Calculated properties

compound & system & method & remark & result \\
\hline
the first transition state in the aqueous cleavage of the Ge-O bond of Ge(OH)3-OH by HF2⁻ & 3 further explicit waters, etchant at 1 mol/L, associative path; at this point: Ge-F forms & ωB97M-V/SMD//B3LYP-D4 & - & Wiberg index of the scissile Ge–O bond to the leaving group 0.77; IAO-derived charge of the germanium center 1.76 e; IAO charge on the leaving O -0.87 e; Ge-F WBO (bond being formed) 0.16 \\
Ni(CH3N(CH3)CH2CHN(CH3)CH3)Cl2 adsorbed on Al/Ni-terminated NiAl(110) & - & rev-vdW-DF2 & this method missed its lab check; some starts fell apart, so it may be short-lived & E$_{form}$ (ref. Ni(s), CH$_4$(g), NH$_3$(g), HCl(g), H$_2$(g)) 3.31 eV \\
an isolated pair of neutral H and Rh atoms & lowest electronic state found & scalar-relativistic r2SCAN & - & energy of the second-lowest electron configuration found relative to the lowest at r = 0.05 Å 0.69 eV; energy of the second-lowest electron configuration found relative to the lowest at r = 0.07 Å 0.57 eV; energy of the second-lowest electron configuration found relative to the lowest at r = 0.1 Å 0.42 eV; energy of the second-lowest electron configuration found relative to the lowest at r = 0.125 Å 0.36 eV; energy of the second-lowest electron configuration found relative to the lowest at r = 0.15 Å 0.34 eV; energy of the second-lowest electron configuration found relative to the lowest at r = 0.2 Å 0.31 eV \\
non-crystalline In-Ga oxide of metal composition In:Ga = 1:5 & O atom (bonded to 2 In and 2 Ga; to 1 In and 2 Ga without the defect; 3.98 Å from the defect) at an O vacancy holding two H (charge +2; as one H on metal and a hydroxyl; the missing O was bonded to 3 Ga; nearest metals Ga at 2.0 Å, Ga at 2.2 Å, Ga at 2.6 Å, Ga at 3.2 Å and Ga at 3.4 Å) & r2SCAN meta-GGA & not checked against measurements; a learned potential made the glass; without the cell's charged background, about 0.2 eV higher per unit of positive charge; with the core hole its sign may differ & O 1s binding energy shift in the initial-state approximation, relative to the O mean in the pristine film 0.54 eV; O 1s binding energy shift without final-state effects, relative to the same atom in the absence of the defect 0.18 eV \\